With PBEsol, we obtain for Hg4SiGe3Te4 (P3m1, No. 156) (-2.25% biaxial strain parallel to (0001), zero out-of-plane strain) a theoretical E_gap of 0.00 eV.